Calculated properties

CCSD(T)//PBE0-D3(BJ) predicts that the gas-phase reaction PtCp2 + H2O → PtCp(OH) + CpH (remark: not checked against measurements) has an enthalpy change of the reaction at 298 K of 111.2 kJ mol⁻¹.

r2SCAN on r2SCAN+rVV10 geometries gives a surface Ti atom (bonded to 8 Si, and to C of the adsorbate; level with the adsorbate-free surface's top heavy atom; one of 2 alike) beside intact adsorbed C2H4 on clean C54-TiSi2(001) slab (coverage = 0.64/nm2) (remark: the thin slab distorts; the surface is metastable, as it has a lower form) an atoms-in-molecules (AIM) charge on Ti in the ground state of 1.22 e and a Bader charge on Ti in the core-hole state, including the charge of the hole of 0.82 e.

HSE06 ΔSCF on r2SCAN geometries gives an O atom (neighbours Ga at 1.81 Å (which has 4 O), Zn at 1.90 Å (5 O), In at 2.23 Å (6 O); 3.4 Å from the defect) at an O vacancy (charge 0; the missing O was bonded to 2 In and 1 Ga; nearest metals In at 1.7 Å, In at 2.3 Å, Ga at 2.4 Å, Ga at 3.1 Å and Zn at 3.5 Å) in In-Ga-Zn oxide (amorphous, 3:1:2 metal atomic ratio) (remark: not checked against measurements; a learned potential made the glass; it may ionize in a larger cell) an E_B(O 1s) − ⟨E_B(O 1s, defect-free film)⟩ of -0.56 eV.

r²SCAN gives F-adsorbed RhAl(110) surface in the CsCl structure, 1 F atom per cell (simulation cell covering 100 Å² of surface) (remark: not checked against measurements; a wider cell would probably scatter more) a k∥-conserving fraction of electron reflection of 0.91 and a probability of electron reflection into another band of 0.08.

DD-r2SCAN + one-dimensional multiphonon theory with HSE06 coupling gives S_{O} in monoclinic hafnium dioxide (oxygen site having 3 hafnium neighbours, mean distance 2.08 Å, excess of spin-up over spin-down worth 1 μB at charge +1 and 0 μB at charge 0) (remark: it has rearranged away from the named sites; one charge is never the lowest (negative U); the host also self-traps holes; depends on where the coupling is taken; such values missed their lab check badly, and real capture can be far faster) a direct nonradiative multiphonon hole capture cross section at room temperature, initial charge state 0 of 1.5e-17 cm².

r²SCAN predicts that β-Ga2O3 (C2/m) containing Ta_Ga defects at 6.3×10²⁰ cm⁻³ (1.67% of all Ga sites) (neutral dopant in a periodic supercell, site coordinated by 6 O, undoped r2SCAN lattice parameters, without SOC) (remark: not checked against measurements; one dopant per cell can't show mixed charge states) has a number of free electrons donated by each dopant atom of 1.

r2SCAN+rVV10 predicts that the reaction Hf* + 4 F* + 4 Hhfac(g) → Hf vacancy + Hf(hfac)4(g) + 4 HF(g) at a top Hf atom (originally bonded to 6 F) on amorphous HfF4 (1.39 nm² cell) (remark: this method missed its lab check on which materials etch; one site of one small amorphous model) has an overall reaction energy per removed atom of 2.27 eV.

B2GP-PLYP-D3(BJ)//ωB97X-D3(BJ) predicts that gaseous AlHCl (name: chlorohydridoaluminium) has an adiabatic ionization energy of 7.41 eV.

r2SCAN+rVV10 gives one H2O molecule in OSG (SiCOH) with one methyl group per three Si atoms (modeled as Si30C10O55H30) (remark: not checked against measurements; the glass is a bond-switching model; in some cells one of the path's saddles is unconfirmed, so the barrier may be too low, or a lower path may be missing) an overall permeation barrier along the optimal minimum-energy path (MEP) through the glass, referenced to the isolated gas species (5-cell median) of -0.03 eV, a ZPE-corrected permeation barrier (highest point on the lowest-barrier path through the glass, relative to the free gas, median of 5 cells) of 0.06 eV, an overall diffusion barrier along the optimal minimum-energy path (MEP) through the glass, referenced to the lowest-energy site (5-cell median) of 0.48 eV and a ZPE-corrected diffusion barrier (highest point on the lowest-barrier path through the glass, relative to the most stable site, median of 5 cells) of 0.49 eV.

rev-vdW-DF2//r2SCAN+rVV10 predicts that the reaction N-H* + Ru(EtCp)(NC4H4) → N-Ru(EtCp)* + pyrrole (Ru(EtCp)(NC4H4) = (ethylcyclopentadienyl)(pyrrolyl)ruthenium) on non-crystalline Si3N4 with 4.3 surface NH2 and 4.3 surface NH per square nanometer (cell footprint 1.16 nm²) (remark: not checked against measurements; its edge-sharing tetrahedra may be unusually reactive; one patch of a glass that a learned potential made; the slab has a lower form) has a ΔE_rxn (separated reactants → adsorbed products) of 0.22 eV, a reaction energy from the separated reactants to the separated products of 1.41 eV and an E_des of the gaseous product of 1.19 eV.

GGA-PBEsol predicts that Pb-doped polar orthorhombic ZrO2 (Pca2₁) with Pb on 6.25% of cation sites and charge-compensating vacancies on 3.12% of O sites (relaxed lattice parameters and positions (zero stress), one Zr30Pb2O62 SQS, no configurational averaging) (remark: not checked against measurements) has a cell parameter a of 5.288 Å, a lattice constant b of 5.043 Å and a cell parameter c of 5.109 Å.

rev-vdW-DF2 predicts that an ordered monolayer of the carboxylic acid C5H10O2 (R-COOH → RCOO* + ½ H2, R = butyl) on adsorbate-free Ag(111) surface (surface density 3.97 molecules per nm², 2 in each cell) (remark: this kind of calculation missed its lab check) has a monolayer thickness (top atom of the uncoated surface to top atom of the molecules, excluding H) of 6.0 Å.

r²SCAN predicts that interstitial O in a stack of amorphous HfO2 between W(110) electrodes (1.2 Å from the electrode's outer plane at interface 1, 8.8×10¹³ per cm²) (remark: one site in one model) has an electrons donated by the defect to the electrode (Bader) of -1.08, a distance from the O atom to its nearest bonded neighbour, W of 2.03 Å and a Bader charge on O of -1.26 e.

detailed balance with unit sticking on r2SCAN+rVV10//rev-vdW-DF2 predicts that Si2Cl6 adsorbed on Si-terminated TaSi2(10-12) (remark: the same calculation in rev-vdW-DF2 missed its lab check on binding energies) has a log10(k_d/s⁻¹) for desorption at 200 °C of 11.9, a log10(k_d/s⁻¹) for desorption at 300 °C of 12.7 and a log10(k_d/s⁻¹) for desorption at 400 °C of 13.3.

GGA-PBEsol predicts that a Rh cluster with 2 atoms on θ-TaN(0001), the next N sites being fully occupied by NH (no chemical reaction with the support) (remark: the same calculation in r2SCAN+rVV10 missed its lab check; rests on an intact structure that is metastable against reacting with the surface; an idealized termination) has an energy of the heaped or upright form less the flat-lying form of 0.25 eV.

LAK on r2SCAN geometries gives an O vacancy (charge +1; the missing O was bonded to 2 In and 2 Zn; nearest metals Zn at 2.0 Å, In at 2.1 Å, In at 2.3 Å, Zn at 2.4 Å and In at 3.2 Å) in In-Ga-Zn oxide (amorphous, 1:1:2 metal atomic ratio) (remark: not checked against measurements; a learned potential made the glass; this form is never the stable one in HSE06) an In, Ga and H hyperfine-induced ESR width (SD of the full spectrum about its centre) of 235.8 mT, a standard deviation of the full EPR spectrum due to In, Ga and H hyperfine splittings excluding the largest-contributing nucleus of 43.4 mT and a spin delocalization (participation ratio, fraction of the ~160-atom cell) of 0.076.

rev-vdW-DF2 gives Si adatom on a freestanding 2H-WSe2 monolayer (remark: such values missed their lab check) a (+2/+1) thermodynamic transition level above the valence band edge of -0.13 eV, a (+2/+1) thermodynamic transition level below the conduction band edge of 1.72 eV, a Fermi-level position of the +2/+1 charge-state transition, with the vacuum level as zero of -5.44 eV, a (+1/0) thermodynamic transition level above the valence band edge of 0.46 eV, a (+1/0) thermodynamic transition level below the conduction band edge of 1.14 eV and a Fermi-level position of the +1/0 charge-state transition, with the vacuum level as zero of -4.85 eV.

optB88-vdW//rev-vdW-DF2 predicts that the dissociation of adsorbed SiHF3 into adsorbed SiF3 and H on the Ni/Si-terminated NiSi(111) surface (remark: not checked against measurements) has a Δ_rE for separately adsorbed species of -1.11 eV.

HSE06 on r2SCAN geometries predicts that an In atom (bonded to 5 O; 3.46 Å from the defect) at an O vacancy holding one H (charge +1; as H on metal; the missing O was bonded to 1 In, 1 Ga and 1 Zn; nearest metals Ga at 1.9 Å, Zn at 2.3 Å, In at 2.6 Å, Zn at 3.0 Å and In at 3.5 Å) in amorphous In-Ga-Zn oxide (In:Ga:Zn = 4:2:3) (remark: such values missed their lab check, which had only other elements; a learned potential made the glass) has an indium-115 quadrupolar coupling C_Q of -159 MHz.

r2SCAN+rVV10 gives a surface Al atom (bonded to 3 O, and to N of the adsorbate; 0.3 Å above the adsorbate-free surface's top heavy atom; one of 3 alike) beside intact adsorbed W(NtBu)2(NMe2)2 on bare α-Al2O3(0001) (coverage 0.73 per nm²) a shortest Al–O bond length of 1.70 Å, a maximum Al–O bond length of 1.78 Å and a r(Al_surf–N_ads) of 1.92 Å.

r2SCAN+rVV10//rev-vdW-DF2 predicts that CH3N(C)CH2CH2N(CH3)CH3 adsorbed on NiAl(110) exposing both Al and Ni atoms (remark: the same calculation in rev-vdW-DF2 missed its lab check) has a formation energy E_f with respect to gaseous CH4, NH3 and H2 of 6.44 eV.

r²SCAN predicts that Zn/Zr co-substituted wurtzite GaN with cation-site fractions of 16.7% Zn and 16.7% Zr (relaxed lattice parameters and positions (zero stress), one Ga32Zn8Zr8N48 SQS, no configurational averaging) (remark: not checked against measurements) has a v_L along c at constant D of 6.97 km/s.

PBE0-D3(BJ) on r2SCAN+rVV10 geometries predicts that the reaction Si-N + H2 → Si-H + H-N of one molecule with one Si-N bond in hydrogenated amorphous silicon nitride (SiN:H) with 20% H (modelled as Si44N62H26) (lowest found in a search over such bonds) (remark: barely checked against measurements; the glass is a bond-switching model; probably about 0.2 eV too low, to judge by coupled cluster on molecules; the attacked bond doesn't fully break) has a transition-state energy relative to the gas-phase molecule and pristine glass of 1.10 eV.

optB88-vdW//rev-vdW-DF2 gives the reaction CH2NH2* → CHNH2* + H* on Si-terminated ZrSi2(021) (axes c < a < b) (remark: not checked against measurements) a Δ_rE for separately adsorbed species of 0.30 eV.